Calculated properties

binary-encounter-Bethe (BEB) theory on Hartree-Fock orbitals with an ωB97M-V threshold run on gaseous CF3OCF3, name: bis(trifluoromethyl) ether (remark: not checked against measurements) finished: total ionization cross section at an incident electron energy of 200 eV = 8.66 Å², total ionization cross section at an incident electron energy of 500 eV = 5.95 Å², total ionization cross section at an incident electron energy of 1000 eV = 3.85 Å²
r2SCAN+rVV10 run on clean TiN(100) surface, reaction Ru(tmm)(CO)3 → Ru(tmm)(CO)2* + CO* (Ru(tmm)(CO)3 = tricarbonyl(trimethylenemethane)ruthenium) at a full inhibitor layer of pyridine (bound by pyridine → C5H4N* + ½ H2; 4.5 per nm²), simulation cell cross-section 1.78 nm² (remark: an unconfirmed saddle; its electronic state is in doubt) finished: transition-state Bader charge of the reacting Ti atom = 1.86 e, transition-state Bader charge of the reacting Ru atom = 0.83 e, transition-state Bader charge of the reacting C atom = 1.19 e
PBE0-D3(BJ)//ωB97X-D3(BJ) run on Br-atom loss on electron ionization of gaseous MoBr2(CO)4 (products: MoBr(CO)4⁺ + Br + 2 e⁻) (remark: not checked against measurements; a ground state's spin is unsure) finished: 0 K thermochemical threshold energy = 10.51 eV
LAK run on TaNiTe2 (Pmna), r2SCAN structure, axes c < b < a (remark: without dispersion, so weakly bound layers or chains may lie too far apart) finished: Sharvin conductance per unit area through the (111) plane = 0.234 ×10¹⁵ S/m²